Simulation summary

According to DFT (r2SCAN), Ru₆Cu₂IrCo₆ (Cm, No. 8) (remark: not the ground state) has a smallest first-neighbour distance of cobalt of 2.547 Å and a longest Co–X distance (X = first-shell neighbor) of 2.637 Å.